Simulation summary

[r2SCAN+rVV10] zinc hypophosphite (Zn(H₂PO₂)₂) (space group Pmma): mean phonon frequency (Zn) = 171 cm-1, mean phonon frequency (H) = 1382 cm-1, mean phonon frequency (P) = 494 cm-1, mean phonon frequency (O) = 469 cm-1
[r²SCAN] Ga1 Nb1 Ni1 (space group F4̄3m): mean phonon frequency (Nb) = 194 cm-1, mean phonon frequency (Ni) = 234 cm-1, mean phonon frequency (Ga) = 189 cm-1
[r²SCAN] Cs2S2O8 (space group P21/c): mean phonon frequency (Cs) = 57 cm-1, mean phonon frequency (S) = 658 cm-1, mean phonon frequency (O) = 484 cm-1
[r²SCAN] Bi2 Ca1 Mn2 (space group P2₁/m): mean phonon frequency = 112 cm-1, Debye temperature of the mean phonon frequency = 214 K, widest phonon gap = 11 cm-1, zero point energy = 20.7 meV/atom, isochoric specific heat at 298 K = 0.213 J/(g K)
[r²SCAN] As4 Mo5 (space group I4/m): mean phonon frequency (Mo) = 192 cm-1, mean phonon frequency (As) = 203 cm-1
[r²SCAN] monoclinic β-molybdenum(VI) oxide: mean phonon frequency (Mo) = 283 cm-1, mean phonon frequency (O) = 448 cm-1
[r²SCAN] eta-carbide-type Ti₃Zn₃O: mean phonon frequency (Ti) = 225 cm-1, mean phonon frequency (Zn) = 173 cm-1, mean phonon frequency (O) = 431 cm-1
[r²SCAN] Hf5 N6 Sc1 (space group C2/m): mean phonon frequency (Sc) = 264 cm-1, mean phonon frequency (Hf) = 140 cm-1, mean phonon frequency (N) = 497 cm-1